Computed values

Within MACE-MPA-0+D3(BJ) (machine-learned potential), Mg2LaTaO6 (magnesium lanthanum tantalum oxide) in P2_1/c, #14 (remark: without LO-TO splitting) is found to have a highest Γ-point phonon frequency of 762 cm^-1.

Within HSE06, KRb3Pd2H4 in Amm2 (-2.4% uniaxial strain along [010], other dimensions held) (remark: without LO-TO splitting) is found to have a highest Γ-point phonon frequency of 1646 cm^-1.

Within r2SCAN, TiRuIrAl intermetallic in F-43m, #216 (remark: without LO-TO splitting) is found to have a highest Γ-point phonon frequency of 329 cm^-1.

Within PBEsol, SnCaCu2Se3S in Cm, #8 (remark: without LO-TO splitting) is found to have a highest Γ-point phonon frequency of 324 cm^-1.

Within PET-MAD-S 1.6 (machine-learned potential), LaYPtGe (lanthanum yttrium platinum germanide) in Amm2, #38 (remark: without LO-TO splitting) is found to have a highest Γ-point phonon frequency of 169 cm^-1.

Within PBEsol, ZnRhF6 in R-3 (+2.4% biaxial strain in the (0001) plane, other dimensions held) (remark: without LO-TO splitting) is found to have a highest Γ-point phonon frequency of 595 cm^-1.

Within r2SCAN, Pb2MgGe2S5 in R3m, #160 (remark: without LO-TO splitting) is found to have a highest Γ-point phonon frequency of 296 cm^-1.

Within r2SCAN, Cr4N in Cmmm (remark: without LO-TO splitting) is found to have a highest Γ-point phonon frequency of 623 cm^-1.